[r2SCAN] monoclinic Mg-Pd-Al compound Mg2Pd2Al3 in C2/m: shortest Pd–Al bond length = 2.52 angstrom, shortest Mg–Pd bond length = 2.67 angstrom
[r2SCAN] Sc2Pd5Au in Pbam: shortest Sc–Pd bond length = 2.77 angstrom, shortest Pd–Au bond length = 2.81 angstrom, Pd–Pd nearest-neighbor distance = 2.81 angstrom
[r2SCAN+U+rVV10] MnScCl6 in C2: shortest Mn–Cl bond length = 2.29 angstrom, shortest Sc–Cl bond length = 2.44 angstrom
[r2SCAN+rVV10] monoclinic lithium protactinium bromide (LiPaBr6) in C2/m: shortest Pa–Br bond length = 2.69 angstrom, shortest Li–Br bond length = 2.70 angstrom
[r2SCAN] tetragonal Mn-Pt-Bi compound Mn2Pt9Bi in P4/mmm: shortest Mn–Pt bond length = 2.75 angstrom, Pt–Pt nearest-neighbor distance = 2.75 angstrom, shortest Pt–Bi bond length = 2.80 angstrom
[r2SCAN] cubic magnesium titanium oxide (Mg6TiO8) in Fm-3m: shortest Ti–O bond length = 1.95 angstrom, shortest Mg–O bond length = 2.11 angstrom
[r2SCAN+rVV10] cubic francium rubidium americium chloride (Fr2RbAmCl6) in Fm-3m: shortest Am–Cl bond length = 2.69 angstrom, shortest Rb–Cl bond length = 3.05 angstrom, shortest Fr–Cl bond length = 4.06 angstrom
[r2SCAN+rVV10] rhombohedral rubidium praseodymium neptunium sulfide (Rb4Pr3NpS8) in R-3m: shortest Np–S bond length = 2.85 angstrom, shortest Pr–S bond length = 2.88 angstrom, shortest Rb–S bond length = 3.33 angstrom
[r2SCAN+rVV10] monoclinic C14H14Cl2CuN2O in P21: shortest H–O bond length = 0.98 angstrom, shortest H–C bond length = 1.08 angstrom, shortest N–C bond length = 1.33 angstrom, C–C nearest-neighbor distance = 1.36 angstrom, shortest Cu–O bond length = 1.96 angstrom, shortest H–Cl bond length = 2.06 angstrom
[r2SCAN] monoclinic Zr2NiGeSi in C2/m: shortest Ni–Si bond length = 2.31 angstrom, shortest Ni–Ge bond length = 2.32 angstrom, shortest Zr–Si bond length = 2.73 angstrom
[r2SCAN] monoclinic Pd-Pt-Zn compound Pd4Pt3Zn2 in C2/m: shortest Pd–Zn bond length = 2.66 angstrom, shortest Pt–Zn bond length = 2.68 angstrom, Pt–Pt nearest-neighbor distance = 2.70 angstrom
[r2SCAN+rVV10] tetragonal Ba7AuSb2O2 in I4/mmm: shortest Ba–O bond length = 2.65 angstrom, shortest Ba–Sb bond length = 3.51 angstrom, shortest Ba–Au bond length = 3.75 angstrom
[r2SCAN+rVV10] monoclinic potassium sodium actinium bromide (K2NaAcBr6) in P21/c: shortest Na–Br bond length = 2.93 angstrom, shortest Ac–Br bond length = 3.02 angstrom, shortest K–Br bond length = 3.26 angstrom
[r2SCAN] tetragonal La-Cu-Al compound La2Cu7Al in P-4m2: Cu–Cu nearest-neighbor distance = 2.43 angstrom, shortest Cu–Al bond length = 2.47 angstrom, shortest La–Cu bond length = 3.16 angstrom
[r2SCAN] Ta8Nb3W2 in P-1: Nb–Nb nearest-neighbor distance = 2.77 angstrom, shortest Ta–W bond length = 2.77 angstrom
[r2SCAN] orthorhombic Nb-W compound Nb15W in Cmmm: shortest Nb–W bond length = 2.80 angstrom, Nb–Nb nearest-neighbor distance = 2.82 angstrom
[r2SCAN] tetragonal SrCe2PN5 in I4/mcm: shortest P–N bond length = 1.66 angstrom, shortest Ce–N bond length = 2.34 angstrom, shortest Sr–N bond length = 2.68 angstrom
[r2SCAN+rVV10] orthorhombic barium gold americium selenide (BaAuAmSe3) in Cmcm: shortest Au–Se bond length = 2.59 angstrom, shortest Am–Se bond length = 2.90 angstrom, shortest Ba–Se bond length = 3.24 angstrom
[r2SCAN] BiSbO4 in P21/c: shortest Sb–O bond length = 1.93 angstrom, shortest Bi–O bond length = 2.28 angstrom
[r2SCAN] Ti2FeGa in P4/mmm: shortest Ti–Fe bond length = 2.60 angstrom, shortest Ti–Ga bond length = 2.74 angstrom
[r2SCAN] tetragonal Co-Zn-Ga compound Co2ZnGa in P4/mmm: shortest Co–Ga bond length = 2.48 angstrom, shortest Co–Zn bond length = 2.48 angstrom
[r2SCAN] tetragonal europium gold germanide (EuAu2Ge2) in I4/mmm: Ge–Ge nearest-neighbor distance = 2.46 angstrom, shortest Au–Ge bond length = 2.62 angstrom, shortest Eu–Ge bond length = 3.40 angstrom
[r2SCAN] tetragonal yttrium titanium manganese silicide (Y2TiMnSi2) in P-4m2: shortest Mn–Si bond length = 2.63 angstrom, shortest Ti–Si bond length = 2.63 angstrom, shortest Y–Si bond length = 2.97 angstrom
[r2SCAN] cubic calcium cerium fluoride (CaCeF6) in Fm-3m: shortest Ce–F bond length = 2.17 angstrom, shortest Ca–F bond length = 2.25 angstrom
[r2SCAN] monoclinic rubidium calcium vanadium oxide (Rb2CaV2O7) in P21/c: shortest V–O bond length = 1.67 angstrom, shortest Ca–O bond length = 2.32 angstrom, shortest Rb–O bond length = 2.95 angstrom
[r2SCAN] cubic rubidium hexafluoroscandate in Fm-3m: shortest Sc–F bond length = 2.01 angstrom, shortest Rb–F bond length = 2.62 angstrom
[r2SCAN] AgNi2S4 in Fd-3m: shortest Ni–S bond length = 2.30 angstrom, shortest Ag–S bond length = 2.42 angstrom
[r2SCAN] orthorhombic magnesium cobalt iridium phosphide (Mg2CoIrP2) in Ibam: shortest Co–P bond length = 2.28 angstrom, shortest Ir–P bond length = 2.44 angstrom, shortest Mg–P bond length = 2.60 angstrom
[r2SCAN] hexagonal rhenium boride (Re7B3) in P63mc: shortest Re–B bond length = 2.19 angstrom
[r2SCAN] tetragonal Y-Zn-Ga-Al compound YZnGa2Al in I-4m2: Ga–Ga nearest-neighbor distance = 2.41 angstrom, shortest Ga–Al bond length = 2.55 angstrom, shortest Zn–Ga bond length = 2.55 angstrom, shortest Y–Ga bond length = 3.15 angstrom
[r2SCAN+rVV10] monoclinic CoTe2I in C2/m: shortest Co–Te bond length = 2.49 angstrom, shortest Co–I bond length = 2.56 angstrom
[r2SCAN] monoclinic Sr-Pd-Zn compound Sr3Pd4Zn2 in C2/m: shortest Pd–Zn bond length = 2.53 angstrom, shortest Sr–Pd bond length = 3.10 angstrom